Sr-Ir-In compound SrIrIn4 (Pmma), r²SCAN geometry, b < c < a setting | PBEsol + Boltzmann transport with a constant mean free path (remark: the same calculation in r2SCAN missed its lab check) | Hall carrier concentration n_H at 295 K (from the magnitude of the mean R_H) 0.711 ×10²² cm⁻³ | Hall mobility per nanometre of carrier mean free path (T = 295 K) 3.03 cm2/V·s
gas-phase reaction WCl5 → WCl4 + Cl | PBE0-D3(BJ) (remark: spin-orbit coupling is treated only roughly) | W-Cl bond distance to the departing ligand in the reactant complex 2.300 Å | total Wiberg-Mayer bond order to the leaving ligand 0.88 | relaxed force constant of the bond that breaks 226 N/m | Bader fragment charge of the leaving ligand before dissociation -0.50 e | non-ZPE-corrected dissociation energy to fragments in their unrelaxed geometries 332 kJ mol⁻¹
alpha-trisilicon tetranitride, Cr-for-Si substitution, substitutional on Wyckoff letter c (multiplicity 6), nitrogen coordination number 4, mean neighbour distance 1.74 Å | HSE (remark: a lower state may be missing; less sure for a partly filled d or f shell; the host's gap may be too narrow; this method missed its lab check) | double acceptor level (1-/2-) above E_v 4.53 eV | double acceptor level (1-/2-) below E_c 1.60 eV
amorphous mixed oxide of indium, gallium and zinc in the atomic proportions 2:2:1, In atom (bonded to 6 O; 2.49 Å from the defect) at interstitial H (charge +1; as a hydroxyl; nearest metals Ga at 2.4 Å, In at 2.5 Å, Zn at 2.8 Å, Ga at 2.9 Å and In at 3.4 Å) | r²SCAN (remark: such values missed their lab check, which had only other elements; a learned potential made the glass) | ¹¹⁵In quadrupole coupling C_Q (eQV_zz/h) 300 MHz | electric field gradient asymmetry parameter 0.74